DFT results

Within r²SCAN, a substitutional Li impurity at the Pd site in rhombohedral PtPd₃Al₃Ge (space group R3) (on 1 of 12 sublattice sites) is found to have a length of lattice vector a of 6.944 Å, a cell length c of 8.393 Å, an avg. dopant–NN distance (13 neighbors) of 2.792 Å and a per-atom volume change ΔV/V_0 of 0.077 %.

Within r²SCAN, monoclinic La₄PtSeS₂ (space group P2/m) is found to have a length of lattice vector a of 7.409 Å, a b of 4.171 Å and a cell length c of 7.464 Å.